First-principles data

With r2SCAN, we obtain for YScNiZn (space group F-43m, No. 216) an intensity reflection coefficient at 450 nm of 46 %, an intensity reflection coefficient at 550 nm of 40 %, an intensity reflection coefficient at 633 nm of 40 % and an intensity reflection coefficient at 650 nm of 40 %. With r2SCAN, we obtain for V6MnFe (space group I4/mmm, No. 139) a principal EFG component Vzz at the Mn site of -3.41 ×10²¹ V/m², an EFG asymmetry (Mn) of 0.00, a magnitude of the Mn quadrupole coupling constant of 27.2 MHz, a highest-frequency Mn NQR line of 8.17 MHz, a principal EFG component Vzz at the Fe site of -2.10 ×10²¹ V/m² and an EFG asymmetry (Fe) of 0.00.